DFT results

- SiMe3(NMe2) adsorbed on Ge(110), with one H on each top Ge atom, molecularly adsorbed at 0.74 per nm²: ωB97M-V//r2SCAN+rVV10 (remark: not checked against measurements) adsorbate binding energy Eb (more negative = stronger binding) -0.50 eV
- Al(CH3)3 adsorbed on Al-terminated NiAl(100): rev-vdW-DF2 (remark: this method missed its lab check; some starts fell apart, so it may be short-lived) adsorption energy ΔE_ads (exothermic negative) -1.49 eV, formation energy relative to Al(s), CH4(g) and H2(g) 0.52 eV
- CH3CH2OH adsorbed on Ru(0001) precovered with 1.3 dmpd per nm², 1.59 nm² cell, dmpd: 2,4-dimethylpentadienyl: r2SCAN+rVV10//rev-vdW-DF2 (remark: the same calculation in rev-vdW-DF2 missed its lab check on clean surfaces) adsorption energy ΔE_ads (exothermic negative) -0.86 eV
- RuCp2 adsorbed on β-Si3N4(0001) with 6.0 Si-H and 6.0 NH per nm², molecularly adsorbed at 0.67 per nm²: rev-vdW-DF2//r2SCAN+rVV10 (remark: not checked against measurements) adsorbate binding energy Eb (more negative = stronger binding) -0.53 eV
- SiH4 on the (110) surface of molybdenum precovered with 2.7 N(CH3)2 species per nm², slab cell with a surface area of 1.12 nm²: RPBE//rev-vdW-DF2 (remark: the same calculation in rev-vdW-DF2 missed its lab check on clean surfaces; an adsorbed state may be short-lived; it may split as it lands) adsorption energy ΔE_ads (exothermic negative) -1.82 eV
- MoO2Cl2 adsorbed on GaN(10-10) carrying a single OH on every top-layer Ga and a single H on every top-layer N, molecularly adsorbed at 1.01 per nm²: r2SCAN+rVV10 (remark: not checked against measurements) adsorbate binding energy Eb (more negative = stronger binding) -1.67 eV
- ClF3 adsorbed on the chlorine-terminated Si0.5Ge0.5(100) surface with a (2×1) dimer reconstruction and a single Cl on each dimer atom, molecularly adsorbed at 0.82 per nm²: RPBE-D3//r2SCAN+rVV10 (remark: not checked against measurements; one random arrangement of the alloy; at best metastable, as a reacted form is lower in r2SCAN+rVV10) adsorbate binding energy Eb (more negative = stronger binding) -0.20 eV
- Sn(NMe2)4 adsorbed on bare hexagonal La2O3(0001), molecularly adsorbed at 0.83 per nm²: RPBE-D3//r2SCAN+rVV10 (remark: not checked against measurements) adsorbate binding energy Eb (more negative = stronger binding) -1.87 eV
- Ir(CH2CHCH2)3 on the (211) surface of iridium precovered with 7.7 NH species per nm², slab cell with a surface area of 1.82 nm²: r2SCAN+rVV10//rev-vdW-DF2 (remark: the same calculation in rev-vdW-DF2 missed its lab check on clean surfaces) adsorption energy ΔE_ads (exothermic negative) -2.60 eV, E_ads − E_ads(clean surface), positive if weaker 3.72 eV
- cyclopentadienyl tris(dimethylamino)hafnium on the clean Rh(111) surface, molecularly adsorbed at 1.01 per nm²: rev-vdW-DF2 (remark: the same calculation in r2SCAN+rVV10 missed its lab check; partly dissociated, with a bond stretched by over 18%) adsorbate binding energy Eb (more negative = stronger binding) -3.38 eV
- atomic Br on mono-H-terminated Si(111), 0.87/nm² coverage: ωB97M-V//r2SCAN+rVV10 (remark: not checked against measurements) adsorbate binding energy Eb (more negative = stronger binding) -0.74 eV, adsorption energy relative to ½ Br2 0.28 eV
- OH on clean tetragonal SrTiO3(001) with an outermost TiO2 layer, molecularly adsorbed at 0.83 per nm²: RPBE-D3//r2SCAN+rVV10 (remark: not checked against measurements; a self-trapped state could be lower; the gap nearly closes, so it's sensitive to the cell and method; the real surface's reconstruction is left out) adsorbate binding energy Eb (more negative = stronger binding) -2.18 eV
- Co(acac)3 adsorbed on Co/Si-terminated CoSi(100) precovered with 5.1 Cl per nm², 1.56 nm² cell, acac: acetylacetonate: rev-vdW-DF2 (remark: this method missed its lab check on clean surfaces) adsorption energy ΔE_ads (exothermic negative) -0.69 eV
- RhF6 on Al/Rh-terminated RhAl(110) with 9.9 preadsorbed F atoms/nm², slab cell with a surface area of 1.01 nm²: rev-vdW-DF2 (remark: this method missed its lab check on clean surfaces; the surface itself rearranges; the layer rearranges into a lower form than its reference; an adsorbed state may be short-lived; it may split as it lands; the layer has a lower arrangement that the search missed; the search may have missed a lower arrangement of the layer; may include a further rebuilding of the surface) adsorption energy ΔE_ads (exothermic negative) -6.95 eV
- CH4 on the bare (11-20) face of 4H-SiC, molecularly adsorbed at 0.93 per nm²: HSE06-D3//r2SCAN+rVV10 (remark: the same calculation in r2SCAN+rVV10 missed its lab check) adsorbate binding energy Eb (more negative = stronger binding) -0.27 eV
- CF2 adsorbed on the hydroxylated monoclinic ZrO2 (001) surface (7.5 bridging OH/nm²), molecularly adsorbed at 0.93 per nm²: HSE06-D3//r2SCAN+rVV10 (remark: not checked against measurements; at best metastable, as a reacted form is lower in r2SCAN+rVV10) adsorbate binding energy Eb (more negative = stronger binding) -1.52 eV